DFT results

slab model of the tetragonal HfO2 (112) surface (P42/nmc, free-standing, 8 cation layers), 1 adsorbed NH3 per face per 36 Å² surface unit cell, indices based on a 3.6 × 3.6 × 5.2 Å unit cell | r²SCAN+rVV10 (remark: not checked against measurements; it may have no barrier to the lower form; only metastable) | mean QTAIM charge of the cations in cation plane 1 from the surface (top and bottom averaged) 2.61 e | mean QTAIM charge of the cations in cation plane 2 from the surface (top and bottom averaged) 2.65 e | mean QTAIM charge of the cations in cation plane 3 from the surface (top and bottom averaged) 2.68 e | mean QTAIM charge of the cations in cation plane 4 from the surface (top and bottom averaged) 2.67 e
clean Ru(0001) surface, tetraisopropoxohafnium adsorbed on a full inhibitor layer of aniline (bound by aniline → C6H6N* + ½ H2; 1.9 per nm²), less one molecule per cell,, simulation cell cross-section 1.57 nm² | optB88-vdW//r²SCAN+rVV10 (remark: not checked against measurements) | ΔE_ads for the molecularly adsorbed state (negative = stable) -2.39 eV
CoSi2 (cobalt disilicide) in #225, freestanding (111) thin film (t = 1.53 nm), 15-atomic-layer slab, Si-terminated on both sides, unrelaxed spacing of 0.77 Å to the subsurface Co layer | r²SCAN (remark: not checked against measurements) | energy ΔE above the bulk crystalline phase (T = 0 K) 0.171 eV/atom | excess energy per unit nominal surface area at 0 K 1.68 J/m^2
amorphous InGaZnO4 (cooled at 270 K/ps), Ga atom (bonded to 4 O; 3.00 Å from the defect) at interstitial H (charge -1; as H on metal; nearest metals Zn at 1.7 Å, In at 1.9 Å, Zn at 2.6 Å, Ga at 2.8 Å and Ga at 3.0 Å) | LAK on r²SCAN geometries (remark: such values missed their lab check; a learned potential made the glass; usually not the lowest form at this charge) | nuclear quadrupole coupling constant C_Q of ⁷¹Ga 19.5 MHz
a-SiO2 (4.1 OH/nm²), reaction O-[C4H12NSi]* + Hf(OtBu)4 → O-Hf(OtBu)3* + [C4H12NSi]OtBu (Hf(OtBu)4 = tetrakis(tert-butoxo)hafnium) at a full inhibitor layer of bis(dimethylamino)dimethylsilane (bound by SiMe2(NMe2)2 + H* → SiC4H12N* + C2H7N; 2.1 per nm²), simulation cell cross-section 1.45 nm² | optB88-vdW//r²SCAN+rVV10 (remark: not checked against measurements; one patch of a glass that a learned potential made; the slab has a lower form) | energy of the transition state with respect to the separated reactants 1.71 eV | E(adsorbed products) − E(separated reactants) 1.03 eV | ΔE_rxn (separated reactants → separated products) 0.10 eV
a-Al2O3 (7.2 OH/nm²), reaction C6H6O3P* + H* → C6H6 + HO3P* at a full inhibitor layer of phenylphosphonic acid (bound by PhPO3H2 + OH* → PC6H6O3* + H2O; 3.6 per nm²), simulation cell cross-section 1.11 nm² | transition-state theory on ωB97M-V//r²SCAN+rVV10 (remark: r2SCAN+rVV10 missed its lab check on layers' densities and losses; a higher saddle may lie on the way; one patch of a glass that a learned potential made; the slab has a lower form) | Arrhenius activation energy in the forward direction at 250 °C 2.82 eV | lg(k_forward/s⁻¹) at 250 °C -14.0 | base-10 logarithm of the reverse rate coefficient in s⁻¹ at 250 °C -18.9
Σ57 (558)[1-10] symmetric tilt grain boundary in bcc Mo | r²SCAN | d_min(Mo-Mo) 2.43 Å
Ta at the Σ5 (210)[001] symmetric tilt grain boundary in fcc Cu, one solute atom per 0.86 nm² | r²SCAN (remark: not checked against measurements) | E(solute at its as-cleaved free-surface site) − E(solute on a substitutional site in bulk Cu) 1.10 eV